{"formula": "ordered Sr0.5Ca0.5Mg3", "sg": "No. 38", "xc": "r2SCAN", "nearest-neighbour spacing d(Mg–Mg) [Å]": 3.11, "minimum Ca–Mg interatomic distance [Å]": 3.44, "minimum Sr–Mg interatomic distance [Å]": 3.45}
{"formula": "Ti3SbN", "sg": "Cmcm", "xc": "r2SCAN", "minimum Ti–N interatomic distance [Å]": 2.09, "minimum Ti–Sb interatomic distance [Å]": 2.79}
{"formula": "Rb3Sr2NpO6", "sg": "No. 12", "xc": "r2SCAN", "minimum Np–O interatomic distance [Å]": 2.17, "minimum Sr–O interatomic distance [Å]": 2.54, "minimum Rb–O interatomic distance [Å]": 2.85}
{"formula": "Ca4InGe", "sg": "C2/c", "xc": "r2SCAN", "minimum Ca–Ge interatomic distance [Å]": 2.99, "minimum Ca–In interatomic distance [Å]": 3.28}
{"formula": "HfTi5", "sg": "No. 71", "xc": "r2SCAN", "nearest-neighbour spacing d(Ti–Ti) [Å]": 2.70, "minimum Hf–Ti interatomic distance [Å]": 2.88}
{"formula": "GdYH2Br4", "sg": "No. 187", "xc": "r2SCAN+rVV10", "minimum Gd–H interatomic distance [Å]": 2.22, "minimum Y–H interatomic distance [Å]": 2.22, "minimum Y–Br interatomic distance [Å]": 2.92, "minimum Gd–Br interatomic distance [Å]": 2.94}
{"formula": "La2Ga3Al", "sg": "Fmmm", "xc": "r2SCAN", "nearest-neighbour spacing d(Ga–Ga) [Å]": 2.49, "minimum Ga–Al interatomic distance [Å]": 2.50, "minimum La–Ga interatomic distance [Å]": 3.34, "minimum La–Al interatomic distance [Å]": 3.36}
{"formula": "PdSnTe", "sg": "Pbca", "xc": "r2SCAN", "minimum Pd–Sn interatomic distance [Å]": 2.67, "minimum Pd–Te interatomic distance [Å]": 2.71}
{"formula": "SbPF6", "sg": "No. 6", "xc": "r2SCAN+rVV10", "minimum P–F interatomic distance [Å]": 1.58, "minimum Sb–F interatomic distance [Å]": 1.92}
{"formula": "Y6As2Te3Se", "sg": "No. 12", "xc": "r2SCAN+rVV10", "minimum Y–As interatomic distance [Å]": 2.82, "minimum Y–Se interatomic distance [Å]": 2.87, "minimum Y–Te interatomic distance [Å]": 3.11}
{"formula": "KAg2ReBr8", "sg": "No. 2", "xc": "r2SCAN+rVV10", "minimum Re–Br interatomic distance [Å]": 2.49, "minimum Ag–Br interatomic distance [Å]": 2.65, "minimum K–Br interatomic distance [Å]": 3.22}
{"formula": "BiSc8S4", "sg": "No. 87", "xc": "r2SCAN", "minimum Sc–S interatomic distance [Å]": 2.50, "minimum Bi–Sc interatomic distance [Å]": 3.16}